Calculated properties

| Compound | Symmetry | Case | Method | Result |
|---|---|---|---|---|
| Ti4SnC2Te | P-6m2 | 119Sn Mössbauer effect | r2SCAN | Sn IS vs. CaSnO3 or SnO2 2.08 mm/s; quadrupolar splitting for Sn 2.59 mm/s; electric field gradient Vzz at Sn -31.3 ×10²¹ V/m²; quadrupole asymmetry parameter for tin 0.00 |
| Au-Ga-Sn compound Au2Ga2Sn | P63/mmc | - | r2SCAN | average partial charge on gold by Bader partitioning -0.96 e; average partial charge on gallium by Bader partitioning 0.60 e; average partial charge on tin by Bader partitioning 0.71 e |
| Na2LiBO3 | C2 | - | r2SCAN | heat of formation -2.21 eV/atom |
| zirconium cobalt germanide Zr2Co2Ge | C2/c | - | r2SCAN | maximum sphere-projected spin moment 0.83 Bohr magnetons |
| barium gallium nitride BaGaN | Pmma | - | r²SCAN+rVV10 | heat of formation -0.70 eV/atom |
| Ca-Sn compound CaSn4 | Cmcm | - | r2SCAN | unscreened free-electron (Drude) plasma energy 5.79 eV; smallest eigenvalue of the unscreened plasma frequency tensor 5.00 eV; lowest plasmon frequency 13.11 eV; plasmonic quality factor −ε1/ε2 at 633 nm 1.1; solar absorptance of an opaque sample 22 %; luminous transmittance of a 10 nm thick film 19 % |
| sodium lithium fluoride NaLi4F6 | Cmcm | - | r2SCAN | N_2p(EF) of F in states/(eV·F atom) 0.84 |
| Pt-Ga compound PtGa | Pnma | - | r2SCAN | unscreened free-electron (Drude) plasma energy 6.59 eV; smallest eigenvalue of the unscreened plasma frequency tensor 4.25 eV; lowest plasmon frequency 14.66 eV; plasmonic quality factor −ε1/ε2 at 633 nm 0.15; solar absorptance of an opaque sample 39 %; luminous transmittance of a 10 nm thick film 29 % |
| C3HI2NS | P21/c | - | r²SCAN+rVV10 | heat of formation 0.28 eV/atom |
| BaSrNI | R-3m | - | r²SCAN+rVV10 | energy above hull (E_hull) 7 meV per atom; atomisation energy per atom 3.93 eV/atom; ρ 5.27 g cm⁻³; formation energy E_f calculated with spin–orbit coupling (SOC) -1.318 eV/atom |
| C9H9BN6O3 | P63/m | - | HSE06 | theoretical smallest direct band-gap energy Eg,dir 4.49 eV; theoretical Eg^SOC 4.49 eV |
| rubidium plutonium bromide Rb2PuBr6 | P21/c | - | r²SCAN+U | theoretical energy band gap 1.31 eV |